First-principles data

Ge (space group Fm-3m) by r2SCAN => E_f 0.58 eV/atom